## (CH3)3CNH2* → CH3C(CH3)CH3* + NH2* on the Mo/N-terminated β-Mo2N(001) surface
r2SCAN+rVV10//rev-vdW-DF2 results
remark: not checked against measurements
energy of reaction with all species adsorbed separately: -0.43 eV

## CHNH2* fragmentation step giving NH2* + CH* on an Rh(111) slab
RPBE//rev-vdW-DF2 results
remark: not checked against measurements
energy of reaction with all species adsorbed separately: -0.38 eV

## reaction Zn(N(CH3)2)(C2H5)* → Zn(N(CH3)2)* + C2H5* on Mo(110)
r2SCAN+rVV10//rev-vdW-DF2 results
remark: this method puts whole depositions too far uphill
energy of reaction with all species adsorbed separately: -0.78 eV

## loss of a C atom from CCHCCHCHCC* to the Ru(10-11) surface, leaving CHCCHCHCC* + C*
rev-vdW-DF2 results
remark: not checked against measurements
energy of reaction with all species adsorbed separately: -0.64 eV

## elementary step CH2C* + O* → CHC* + OH* on Pt(111)
rev-vdW-DF2 results
remark: not checked against measurements
energy of reaction with all species adsorbed separately: 0.90 eV

## the reaction cyclo[CCCH2CH2CCH(O)CH2CH2]* + O* → cyclo[CCCH2CH2CH(O)CCHCH2]* + OH* on Ir(211)
optB88-vdW//rev-vdW-DF2 results
remark: not checked against measurements
energy of reaction with all species adsorbed separately: -0.27 eV

## the reaction Si2H6* → 2 SiH3* on Si-terminated C49-TiSi2(021) (axes a < c < b)
RPBE//rev-vdW-DF2 results
remark: not checked against measurements
energy of reaction with all species adsorbed separately: -1.39 eV

## amorphous Si3N4, surface groups: 4.3 NH2/nm² + 4.3 NH/nm², reaction N-H* + Mo(NtBu)2(NMe2)2 → N-Mo(NtBu)2(NMe2)* + HNMe2 (Mo(NtBu)2(NMe2)2 = bis(tert-butylimido)bis(dimethylamido)molybdenum) at a full inhibitor layer of acetylacetone (enol) (bound by Hacac + NH2* → C5H7O2* + NH3; 3.4 per nm²), less one molecule per cell,, simulation cell cross-section 1.16 nm²
HSE06-D3(BJ)//r2SCAN+rVV10 results
remark: not checked against measurements; its edge-sharing tetrahedra may be unusually reactive; one patch of a glass that a learned potential made; the slab has a lower form
reaction energy before product desorption, relative to the separated reactants: 2.03 eV
ΔE, separated reactants → separated products: 1.50 eV